## FePt2Ni2 in R3m
r2SCAN results
formation energy from the elements: -0.09 eV atom⁻¹

## Ca6SiGeN6 in R3
PET-OMAD-S (machine-learned potential) results
bulk modulus K: 95 GPa

## Mg2Ga2S2Se3, substitutional chlorine impurity at the sulfur site (Cl_S) in a sheet, dopant: Cl, 12.5%
HSE06 results
remark: doubtful: the k-mesh, or the interpolation on it, may be too coarse
workfunction: 3.74 eV

## LaTlInBiSe4 in P2/m
PBEsol results
formation energy from the elements: -0.85 eV atom⁻¹

## Fe6CoGe in R-3m, substitutional chromium impurity at the iron site (Cr_Fe) (next to 3 Co, 10 Fe and 1 Ge), 1-in-24 replacement
optB86b-vdW results
average DOS within approximately ±0.4 eV of the Fermi level: 0.861 states/eV per atom
DOS spin polarization near EF: -21.03 %
total spin moment per cell: 60.44 Bohr magnetons
largest single-site spin moment (m_max): 2.500 Bohr magnetons

## Na2PbCdCl6 in R3, substitutional silver impurity at the sodium site (Ag_Na) (site 1 of 2), 1-in-8 replacement
r2SCAN results
substitution energy: 2.93 eV

## WAlO4 in Cmmm, substitutional lutetium impurity at the tungsten site (Lu_W), dopant: Lu, 25%
rev-vdW-DF2 results
average DOS within approximately ±0.4 eV of the Fermi level: 0.135 states/eV per atom

## rhombohedral BiAlO3 in R3c, No. 161, iridium atom occupying a bismuth lattice site, 12.5% Ir
PBEsol results
calculated largest energy gap near the Fermi level: 1.785 eV
calculated energy gap between occupied and unoccupied states: 1.785 eV

## ScHf4Rh5 in P4/mmm, (110)-oriented surface, 9.2-Å-thick slab
HISS results
workfunction: 4.16 eV

## Nb2W2Mo in Fmm2, (110)-oriented surface, 7.8-Å-thick slab
r2SCAN results
workfunction: 4.00 eV

## ordered Ba0.5Sr0.5Au2 in P6/mmm, (11-20)-oriented surface, 9.5-Å-thick slab
r2SCAN results
average DOS within approximately ±0.2 eV of the Fermi level: 0.334 states/eV per atom

## ordered Ge0.5Si2Sn0.5C2 in I-4
r2SCAN results
length of lattice vector a: 7.429 Å
cell length c: 4.756 Å

## Mg2Cd3SSe4 in R3m
HSE06 results
calculated energy gap: 2.02 eV

## RuNi8 in I4/mmm
r²SCAN+rVV10 results
average DOS within approximately ±0.4 eV of the Fermi level: 0.975 states/eV per atom
DOS spin polarization near EF: -56.52 %
largest single-site spin moment (m_max): 1.576 Bohr magnetons

## RbTiSe2, (001) film, about 8 Å thick (on the ordered crystal's own axes)
HSE06 results
total magnetic moment per atom: 0.25 μB per atom

## Ti3S in Cmcm, (010)-oriented surface, 9.2-Å-thick slab
HSE12 results
workfunction: 4.04 eV

## Mg3Ir2RhSn3 in P-62m
rev-vdW-DF2 results
average DOS within approximately ±0.4 eV of the Fermi level: 0.427 states/eV per atom

## Rb2MgMnF6 in P4/mmm, neutral missing rubidium atom (V_Rb), 30 atoms per supercell
MGGAC results
remark: not the ground state
total spin moment per cell: 13.98 Bohr magnetons
largest single-site spin moment (m_max): 4.482 Bohr magnetons

## Mn4Co3Ni in P4/mmm, (110)-oriented surface, 4.0-Å-thick slab
r2SCAN results
surface energy σ: 2.28 J/m^2

## ordered Sr0.5Ca0.5Ag, (110) thin film, t ≈ 11 Å, outermost Ca atoms replaced with Y
r2SCAN results
remark: doubtful
average DOS within approximately ±0.2 eV of the Fermi level: 0.787 states/eV per atom

## HgInTeI in P3m1
HSE06+D3(BJ) results
stiffness matrix element C44: 13.03 GPa
ν_VRH: 0.277

## ScRu2RhGa4 in R-3m, substitutional germanium impurity at the gallium site (Ge_Ga) (next to 6 Ga, 3 Rh, 4 Ru and 1 Sc), 1-in-16 replacement
MACE-MPA-0 (machine-learned potential) results
substitution energy: 0.35 eV

## KNa2Au3P2 in R-3m
r²SCANh results
calculated energy gap: 0.96 eV

## La2CoZnBi in P4/mmm, substitutional magnesium impurity at the zinc site (Mg_Zn), 1-in-6 replacement
HSE06 results
remark: doubtful: the cells may differ in a second way, such as a distortion that only some of them made, so their differences needn't come from the stated change
average DOS within approximately ±0.4 eV of the Fermi level: 0.287 states/eV per atom